First-principles data

Compound  Space group  Functional  ε(0)
FeNbSb  F-43m  DFT (r2SCAN)  41
O6SrTh2  P63/mmc  DFT (r2SCAN)  18